{"formula": "Ni3CuIn2", "sg": "P3m1", "xc": "SevenNet-0 (machine-learned potential)", "G_VRH [GPa]": 21.70, "modulus of elasticity (Hill average) [GPa]": 61.50, "elastic modulus C11 [GPa]": 129.5, "elastic modulus C12 [GPa]": 116.6, "elastic modulus C13 [GPa]": 110.8, "elastic modulus C33 [GPa]": 202.0}
{"formula": "CaCoRuGe2", "sg": "F222", "case": "F222 order", "xc": "SevenNet-0 (machine-learned potential)", "G_VRH [GPa]": 30.73, "modulus of elasticity (Hill average) [GPa]": 82.97, "Γ-point frequency of the computational cell's topmost phonon branch [cm-1]": 258.0, "energy per atom referenced to the I4̄m2 atomic arrangement [meV atom⁻¹]": 0.534, "Poisson's ratio (Hill)": 0.350, "isotropic aggregate V_P [km/s]": 4.521}
{"formula": "AgYIn2I6", "sg": "R3", "xc": "SevenNet-l3i5 (machine-learned potential)", "G_VRH [GPa]": 2.69, "modulus of elasticity (Hill average) [GPa]": 7.03, "elastic modulus C11 [GPa]": 17.25, "elastic modulus C12 [GPa]": 10.15, "elastic modulus C13 [GPa]": 1.90, "elastic modulus C33 [GPa]": 5.29}
{"formula": "C₃H₉IPb", "sg": "P2₁/m", "xc": "PET-OMAD-S+D3(BJ) (machine-learned potential)", "G_VRH [GPa]": 5.27, "modulus of elasticity (Hill average) [GPa]": 12.92, "Poisson's ratio (Hill)": 0.226}